First-principles data

| crystal | space group | system | method | remark | result |
|---|---|---|---|---|---|
| Mo3S2Se6Sn | P-6m2, no. 187 | - | r2SCAN+D3(BJ) | - | V/N 20.9 Å3/atom |
| AgCa2Ga4Pd3 | P-4m2, no. 115 | under biaxial strain of +1% in the (001) plane | PBEsol | - | electronic density of states near the Fermi level (within about 0.2 eV) 0.524 states/eV per atom; average in-plane stress (σxx + σyy)/2 (tensile > 0) 0.499 GPa |
| LaPt2Pb2 | P4/nmm | - | PET-OMAD-S (machine-learned potential) | - | V/N 24.5 Å3/atom |
| C4H4N8 | P2_1/c, no. 14 | under an applied pressure of 2 GPa | HSE06+D3(BJ) | doubtful | directionally averaged hole effective mass (harmonic mean) 3.454 mₑ |
| SiZr2N | Immm | - | r2SCAN | - | V/N 15.7 Å3/atom |
| Ti2NbSiGe5 | C2 | - | PET-OMAD-S (machine-learned potential) | without LO-TO splitting | highest Γ-point phonon frequency 325 cm⁻¹ |
| Li3PSe4 (lithium tetraselenophosphate) | I-42m, no. 121 | - | PET-OMAD-S (machine-learned potential) | - | heat of formation -0.75 eV per atom |
| Zr2NbW8 | C2/m | at 6 GPa | PET-OMat-S (machine-learned potential) | - | V/N 16.7 Å3/atom |
| Pb3S4Zn | P4/mmm, no. 123 | - | PET-MAD-S 1.6 (machine-learned potential) | - | wavenumber of the lowest-lying optical phonon at the Brillouin zone centre (negative if imaginary) -157.8 cm⁻¹ |
| Cu3Mg2Pd | R-3m, no. 166 | - | r2SCAN | - | heat of formation -0.27 eV per atom |
| Ca2Rh3Zn | R-3m | - | r2SCAN | - | a-axis length 5.439 angstrom; c 12.44 angstrom; density ρ 7.100 g cm⁻³; avg. NN distance rNN 2.743 angstrom; shortest Zn nearest-neighbour distance 2.601 angstrom; maximum first-shell Zn–neighbour separation r_max 2.601 angstrom |
| Mo2Pt2Se5Te3 | Pm, no. 6 | - | rev-vdW-DF2 | - | heat of formation -0.24 eV per atom |